DFT results

| Crystal | Case | Theory | Remark | Harmonic wavenumber [cm-1] | Harmonic wavenumber with D in place of H [cm-1] |
|---|---|---|---|---|---|
| α-cristobalite SiO2(101) with 4.9 single silanols per nm² | band of the Si-O stretch of O bonded to Hf and Si (mixed with the antisymmetric Hf-O stretch of O bonded to Hf and Si; the lower in wavenumber of 2 such; one mode per cell) at the reacting site after the step Hf-O-H* + SiMe3(NMe2) → Hf-O-SiMe3* + HNMe2 (earlier: HfCl4 binds at O-H and loses Cl as HCl, then H2O replaces the grafted group's Cl with OH, releasing HCl (three times)), 1.6 nm² cell | r²SCAN+rVV10 | such values missed their lab check in r2SCAN+rVV10; the product may have lower forms | 931 | 930 |